DFT results

monoclinic ordered In0.75Al0.25N (Pm, no. 6), (001)-plane biaxial strain: -3% by LAK -> effective mass of electrons 0.15 mₑ
Mg7S6Se (Imm2) by r2SCAN -> effective mass of electrons 0.27 mₑ
hexagonal ordered Si0.5Ge0.5 (P63/mmc, no. 194), uniaxially strained by +1.2% along [11-20] by PBEsol (remark: doubtful: the gap is so narrow that the bands may be inverted) -> effective mass of electrons 0.18 mₑ
h-BN (P63/mmc), +1.5% shear strain between [11-20] and [1-100] by PBE -> effective mass of electrons 0.53 mₑ
monoclinic InAg7O4 (P2/m, no. 10) by PBE -> effective mass of electrons 0.68 mₑ
monoclinic ScAlSi2O7 (C2, no. 5) by PBEsol -> effective mass of electrons 1.39 mₑ
tetragonal BaZrO2I2 (P4mm, no. 99), in the unit cell of SrZrO2I2 by PBE+D3(BJ) -> effective mass of electrons 0.65 mₑ
orthorhombic MgCd2Zn2Te5 (Imm2, no. 44), (001)-plane biaxial strain: +1% by PBEsol -> effective mass of electrons 0.09 mₑ
Pb2ZrTiO6 (I4mm), -2% biaxial strain in the (001) plane by SCAN (remark: doubtful) -> effective mass of electrons 0.94 mₑ
rhombohedral Pb2ZrHfO6 (R3m, no. 160) by PBE -> effective mass of electrons 0.36 mₑ
Al2PAs (R3m) by PBE -> effective mass of electrons 0.35 mₑ
orthorhombic ordered Mg0.75Zn0.25F2 (Immm, no. 71) by GLLB-SC -> effective mass of electrons 0.70 mₑ
monoclinic Mg2CdCaSe4 (Cm, no. 8), under biaxial strain of +3% in the (001) plane, other dimensions fixed by PBE+D3 -> effective mass of electrons 0.18 mₑ
tetragonal ordered Hf0.2Zr0.8O2 (I4/m, no. 87), (001)-plane biaxial strain: -0.75% by PBEsol -> effective mass of electrons 0.76 mₑ
rhombohedral PCl3 (R-3, no. 148), at a pressure of 1 GPa by rev-vdW-DF2 -> effective mass of electrons 1.71 mₑ
tetragonal SrAl2ZrO6 (P4/mmm, no. 123) by r2SCAN -> effective mass of electrons 0.65 mₑ